Within ωB97X-D3(BJ), gaseous GeCl2⁺ (doublet, cation of: germanium dichloride) is found to have a harmonic wavenumber (mode 1 of 3 in ascending order) of 138 cm-1, a harmonic wavenumber (mode 2 of 3 in ascending order) of 449 cm-1 and a harmonic wavenumber (mode 3 of 3 in ascending order) of 509 cm-1.